r2SCAN+rVV10 run on Ga₃AlP₂Sb₂ (Cmm2), Sn-on-Ga substitution (site 2 of 2), sublattice concentration 1/12 finished: ΔE_sub = 1.42 eV
TM run on GeBi₂Te₄ (R3̄m), Hf-on-Bi substitution, sublattice concentration 1/8 (remark: doubtful: it includes the strain energy of another functional's geometry) finished: ΔE_sub = -0.72 eV
r2SCAN meta-GGA run on Ca₂AgIn (Fm3̄m), Pt-on-Ag substitution, sublattice concentration 1/8 finished: ΔE_sub = -0.94 eV
rSCAN run on cubic Laves phase NbCo₂, vanadium-on-Co substitution, sublattice concentration 1/16 finished: ΔE_sub = -0.69 eV
PET-OMat-S (machine-learned potential) run on SrLa₃Zn₂ (P4/mmm), Mg-on-Zn substitution, sublattice concentration 1/8 finished: ΔE_sub = 0.55 eV
DFT (PBEsol) run on L21 Co₂MnGa, Pt-on-Ga substitution, sublattice concentration 1/8 finished: ΔE_sub = 1.45 eV
r2SCAN meta-GGA run on Mg4AuSn (R-3m), Mn substituting for Mg (10-fold site), 1 in 16 finished: ΔE_sub = 0.64 eV
mBEEF run on NiAs-type SnCu (P63/mmc), Pt substituting for Sn, 1 in 16 (remark: doubtful: it includes the strain energy of another functional's geometry) finished: ΔE_sub = 0.62 eV
r2SCAN meta-GGA run on HfCo₄Ag (F4̄3m), Al-on-Co substitution, sublattice concentration 1/16 finished: ΔE_sub = -0.76 eV
rVV10 run on BaP2O4H4 (Ccce), N substituting for O, 1 in 16 finished: ΔE_sub = 5.27 eV
SevenNet-0+D3(BJ) (machine-learned potential) run on CuGa₃Al₂O₈ (Imm2), S-on-O substitution (next to 2 Al and 2 Ga), sublattice concentration 1/16 finished: ΔE_sub = 3.84 eV
PET-OMat-S (machine-learned potential) run on SnTiO₃ (P1̄), Bi-on-Sn substitution, sublattice concentration 1/6 finished: ΔE_sub = 1.21 eV
HSE06 hybrid DFT run on Pb₃SnSe₃Te (Amm2), Ga-on-Pb substitution (next to 4 Se and 2 Te), sublattice concentration 1/12 (remark: doubtful: it includes the strain energy of another functional's geometry) finished: ΔE_sub = 0.96 eV
revTPSS run on InGa₄AlP₆ (Pmm2), B-on-Ga substitution (site 2 of 4), sublattice concentration 1/8 (remark: doubtful: it includes the strain energy of another functional's geometry) finished: ΔE_sub = 1.19 eV
r2SCAN meta-GGA run on Hf₅Sn₄ (P6₃/mcm), Bi-on-Sn substitution (8-fold site), sublattice concentration 1/16 finished: ΔE_sub = 0.67 eV
r2SCAN+rVV10 run on CaRu6P4 (P-6m2), S substituting for P (9-fold site), 1 in 12 finished: ΔE_sub = 1.37 eV
MACE-MPA-0 (machine-learned potential) run on Hf₃Te₂ (I4/mmm), Cd-on-Hf substitution (10-fold site), sublattice concentration 1/15 (remark: doubtful: it includes the strain energy of another functional's geometry) finished: ΔE_sub = 0.99 eV
HSE06 hybrid DFT run on D024 TiPd₃ (P6₃/mmc), Mo-on-Ti substitution (site 2 of 2), sublattice concentration 1/12 (remark: doubtful: it includes the strain energy of another functional's geometry) finished: ΔE_sub = 3.70 eV
HSE06 hybrid DFT run on alpha-vanadium pentoxide, H-on-O substitution (1-fold site), sublattice concentration 1/20 (remark: doubtful: it includes the strain energy of another functional's geometry) finished: ΔE_sub = 3.35 eV
r2SCAN+rVV10 run on CuAu-ordered copper aluminum diselenide (P4̄m2), Pb-on-Cu substitution, sublattice concentration 1/8 finished: ΔE_sub = 1.83 eV
r2SCAN meta-GGA run on PtAuGa2 (P-3m1), Ag substituting for Au, 1 in 9 finished: ΔE_sub = 0.58 eV
PET-OMat-S (machine-learned potential) run on L12 Fe3Ga (Pm-3m), Ru substituting for Ga, 1 in 8 finished: ΔE_sub = 1.29 eV
r2SCAN meta-GGA run on HgZn₆Te₇ (P1), As-on-Te substitution (site 1 of 7), sublattice concentration 1/14 finished: ΔE_sub = 1.00 eV
rMS-RPBEl run on HfRhPtZn (I-4m2), Au substituting for Pt, 1 in 8 (remark: doubtful: it includes the strain energy of another functional's geometry) finished: ΔE_sub = 1.11 eV
DFT (PBEsol) run on LiBa₂RuO₆ (R3̄m), Mg-on-Li substitution, sublattice concentration 1/4 finished: ΔE_sub = -2.10 eV
DFT (PBEsol) run on Ba₃Cu₄Sb₄ (P1̄), Ni-on-Cu substitution (3-fold site), sublattice concentration 1/12 finished: ΔE_sub = -0.06 eV
HSE06 hybrid DFT run on HfTiNi₂Ge₄ (P4mm), Zr-on-Hf substitution, sublattice concentration 1/4 finished: ΔE_sub = -0.32 eV
r2SCAN+rVV10 run on magnesium orthosilicate (P3̄m1), Mn-on-Mg substitution (site 1 of 2), sublattice concentration 1/12 finished: ΔE_sub = 2.08 eV
DFT (PBEsol) run on NaFeSO₄F (P1̄), N-on-O substitution (site 4 of 4), sublattice concentration 1/16 finished: ΔE_sub = 2.71 eV
r2SCAN+rVV10 run on orthorhombic silicon diselenide, Li-on-Si substitution, sublattice concentration 1/12 (remark: doubtful: it includes the strain energy of another functional's geometry) finished: ΔE_sub = 2.41 eV
HSE06 hybrid DFT run on Ti₄Cu₂O (Fd3̄m), Nb-on-Cu substitution, sublattice concentration 1/8 (remark: doubtful: it includes the strain energy of another functional's geometry) finished: ΔE_sub = 1.19 eV
AM05 run on Ba2LaRuO6 (R-3), Y substituting for La, 1 in 4 (remark: not the ground state; doubtful: it includes the strain energy of another functional's geometry) finished: ΔE_sub = -0.49 eV